First-principles data

[r2SCAN meta-GGA] Zn₄SSePo₂ in I4̄2m: mean electron mass = 0.06 electron masses
[HSE06 hybrid DFT] AlGa₂Sr in Pnma, Sn_Al, 1 in 8: density of states within about 0.4 eV of the Fermi level = 0.222 states/eV per atom